DFT (r2SCAN) run on Ag2NiGeS4 (space group I-4) finished: density = 4.775 g/cm³, mean distance to the nearest neighbour = 2.313 Å, lattice constant a = 5.701 Å, lattice constant c = 10.17 Å, mean distance from the Ni site to its 4 nearest neighbours = 2.234 Å
DFT (r2SCAN) run on Al₈Pt₃Pd (space group Pm-3m) finished: density = 7.342 g/cm³, mean distance to the nearest neighbour = 2.553 Å, lattice constant a = 5.899 Å, mean distance from Pd to its 8 nearest neighbours = 2.560 Å, mean distance from Pt to its 8 nearest neighbours = 2.552 Å
DFT (r2SCAN) run on Hf₃CO₂ (space group Immm) finished: density = 13.25 g/cm³, mean distance to the nearest neighbour = 2.227 Å, lattice constant a = 3.179 Å, lattice constant b = 4.502 Å, lattice constant c = 10.15 Å, mean distance from the O site to its 6 nearest neighbours = 2.351 Å
DFT (r2SCAN) run on NbLaS₄ (space group I4₁/a) finished: density = 3.968 g/cm³, mean distance to the nearest neighbour = 2.406 Å, lattice constant a = 6.443 Å, lattice constant c = 14.52 Å, mean distance from the S site to its first shell of neighbours = 2.291 Å
DFT (r2SCAN) run on Fe₆BSiGe (space group P-6) finished: density = 7.464 g/cm³, mean distance to the nearest neighbour = 2.254 Å, lattice constant a = 6.219 Å, lattice constant c = 2.967 Å, mean distance from Ge to its 9 nearest neighbours = 2.481 Å, mean distance from Si to its 9 nearest neighbours = 2.394 Å
DFT (r2SCAN) run on Ti7Ir (space group Pm-3) finished: density = 6.703 g/cm³, mean distance to the nearest neighbour = 2.578 Å, lattice constant a = 5.074 Å, mean distance from the Ti site to its first shell of neighbours = 2.936 Å
DFT (r2SCAN) run on InLuSe₂ (space group Cm) finished: density = 6.736 g/cm³, mean distance to the nearest neighbour = 2.922 Å, lattice constant a = 6.982 Å, lattice constant b = 4.031 Å, lattice constant c = 8.181 Å, β of the conventional cell = 106.5 °
DFT (r2SCAN) run on Hf2W2CN2 (space group Imm2) finished: density = 14.92 g/cm³, mean distance to the nearest neighbour = 2.172 Å, lattice constant a = 4.371 Å, lattice constant b = 4.432 Å, lattice constant c = 8.785 Å, mean distance from the W site to its first shell of neighbours = 2.217 Å
DFT (r2SCAN) run on CaZrN2 (space group P4/nmm) finished: density = 4.120 g/cm³, mean distance to the nearest neighbour = 2.125 Å, lattice constant a = 3.954 Å, lattice constant c = 8.215 Å, mean distance from the Zr site to its 5 nearest neighbours = 2.121 Å
r2SCAN+D3(BJ) run on InSb₃STeSe₄ (space group Cm) finished: density = 5.707 g/cm³, mean distance to the nearest neighbour = 2.699 Å, lattice constant a = 19.59 Å, lattice constant b = 4.016 Å, lattice constant c = 7.113 Å, β of the conventional cell = 96.58 °
DFT (r2SCAN) run on InLiK₂Br₂Cl₄ (space group P1) finished: density = 2.532 g/cm³, mean distance to the nearest neighbour = 2.660 Å, lattice constant a = 6.961 Å, lattice constant b = 7.069 Å, lattice constant c = 8.550 Å, mean distance from the K site to its 6 nearest neighbours = 3.161 Å
DFT (r2SCAN) run on CdMg₃O₄ (space group P-43m) finished: density = 4.023 g/cm³, mean distance to the nearest neighbour = 2.009 Å, lattice constant a = 4.686 Å, mean distance from the Cd site to its 4 nearest neighbours = 2.179 Å
DFT (r2SCAN) run on Ba3MgO (space group Pm-3m), +1% biaxial strain in the (001) plane finished: density = 4.264 g/cm³, mean distance to the nearest neighbour = 3.023 Å, shortest distance from Ba to its first shell of neighbours = 2.759 Å, longest distance from Ba to its first shell of neighbours = 2.825 Å, strain normal to the (001) plane = -1.355 %
DFT (PBEsol) run on Sn₃AgCa (space group I4mm) finished: density = 6.256 g/cm³, mean distance to the nearest neighbour = 2.875 Å, lattice constant a = 4.871 Å, lattice constant c = 11.28 Å, mean distance from the Ca site to its 17 nearest neighbours = 3.730 Å
hybrid DFT (HSE06) run on Mg₂SiGeO₆ (space group C2/m) finished: density = 4.749 g/cm³, mean distance to the nearest neighbour = 1.866 Å, lattice constant a = 9.213 Å, lattice constant b = 2.743 Å, lattice constant c = 6.791 Å, β of the conventional cell = 91.51 °
DFT (r2SCAN) run on TiWTa₂ (space group Fm-3m) finished: density = 14.44 g/cm³, mean distance to the nearest neighbour = 2.809 Å, lattice constant a = 6.488 Å, mean distance from the Ti site to its 8 nearest neighbours = 2.809 Å
DFT (r2SCAN) run on FrAuSe (space group Cmcm) finished: density = 6.574 g/cm³, mean distance to the nearest neighbour = 2.878 Å, lattice constant a = 5.489 Å, lattice constant b = 15.84 Å, lattice constant c = 5.798 Å, mean distance from the Se site to its 2 nearest neighbours = 2.458 Å
DFT (r2SCAN) run on V6IrNi (space group Pm-3) finished: density = 8.897 g/cm³, mean distance to the nearest neighbour = 2.396 Å, lattice constant a = 4.701 Å, mean distance from the V site to its 14 nearest neighbours = 2.732 Å
hybrid DFT (HSE06) run on ZnCd₄S₅ (space group I-4m2) finished: density = 4.615 g/cm³, mean distance to the nearest neighbour = 2.495 Å, lattice constant a = 4.083 Å, lattice constant c = 29.16 Å, mean distance from the Zn site to its 4 nearest neighbours = 2.390 Å
DFT (PBEsol) run on Ti₃Nb₂HfN₆ (space group P312) finished: density = 7.891 g/cm³, mean distance to the nearest neighbour = 2.166 Å, lattice constant a = 5.119 Å, lattice constant c = 5.488 Å, mean distance from the Ti site to its 6 nearest neighbours = 2.169 Å
r2SCAN+rVV10 run on V₅TaSe₄ (space group Cmmm) finished: density = 7.389 g/cm³, mean distance to the nearest neighbour = 2.551 Å, lattice constant a = 4.518 Å, lattice constant b = 16.55 Å, lattice constant c = 4.517 Å, mean distance from Ta to its 10 nearest neighbours = 2.702 Å
r2SCAN+rVV10 run on Ta₃WSe₄Te₄ (space group P3m1) finished: density = 8.865 g/cm³, mean distance to the nearest neighbour = 2.680 Å, lattice constant a = 3.513 Å, lattice constant c = 27.21 Å, mean distance from the Ta site to its 6 nearest neighbours = 2.714 Å
DFT (r2SCAN) run on HfZr3Pt8 (space group Immm) finished: density = 16.01 g/cm³, mean distance to the nearest neighbour = 2.796 Å, lattice constant a = 4.905 Å, lattice constant b = 8.681 Å, lattice constant c = 9.808 Å, mean distance from the Pt site to its 10 nearest neighbours = 2.863 Å
DFT (PBEsol) run on LaKPo₂ (space group P6₃/mmc) finished: density = 6.158 g/cm³, mean distance to the nearest neighbour = 3.358 Å, lattice constant a = 4.720 Å, lattice constant c = 16.66 Å, mean distance from the La site to its 6 nearest neighbours = 3.281 Å